Compound	System	Theory	Remark	log10 kf(200 °C) in s⁻¹	log10 kf(300 °C) in s⁻¹	log10 kf(400 °C) in s⁻¹	300 °C reverse rate constant per site at unit coverages, log10(k/s⁻¹)
CHCCHCCHCO* dissociation into CHCCHCCH* and CO* on Ru(0001)	-	harmonic transition-state theory on r²SCAN+rVV10//rev-vdW-DF2	the same calculation in rev-vdW-DF2 missed its lab check on barriers	2.2	4.2	5.6	-0.1
acac ligand fragmentation (acac* → CH3C(O)CHC(CH2)O* + H*) on Mo(321)	acac: acetylacetonate	harmonic transition-state theory on rev-vdW-DF2	this method missed its lab check on barriers	10.0	10.5	10.9	4.2